Simulation summary

Q: What does HSE06 on r2SCAN geometries give for an O atom (bonded to 1 Ga and 2 Zn; 3.54 Å from the defect) at interstitial H (charge -1; as a hydroxyl; nearest metals Zn at 2.5 Å, Zn at 2.7 Å, Zn at 2.8 Å, Ga at 2.9 Å and Ga at 3.0 Å) in a-GaZnO (Ga:Zn = 1:2) (remark: such values missed their lab check; a learned potential made the glass; it may ionize in a larger cell; metals trap two of the electrons, and in HSE06 such forms are almost never as stable as charge +1)?
A: The quadrupole coupling C_Q of ¹⁷O is 2.74 MHz.

Q: What does CCSD(T)//ωB97X-D3(BJ) give for the gas-phase abstraction ZrF4 + SiH3 → ZrF3 + SiH3F (remark: the same calculation in ωB97M-V missed its lab check on activation energies; its basis overbinds saddles with such heavy atoms, so the barrier is probably too low)?
A: The activation enthalpy at 298 K (from separated reactants, doublet path) is 42.9 kJ/mol.

Task: estimate the DFT-r2SCAN result for 1/2[1-10](111) slip in SiC in No. 216 (in the shuffle set, with 10×10²⁰ free holes per cm³) (remark: not checked against measurements).
Answer: unstable stacking fault energy (relaxed only along the normal) 4064 mJ/m², fraction of the slip at the energy's maximum (relaxed only along the normal) 0.5 and greatest restoring stress (relaxed only along the normal) 43.35 GPa

Q: What does optB88-vdW//rev-vdW-DF2 give for CH3C(CH)CH on the Al/Rh-terminated (110) surface of RhAl (remark: the same calculation in rev-vdW-DF2 missed its lab check)?
A: The formation energy (against CH4(g) and H2(g)) is 4.18 eV.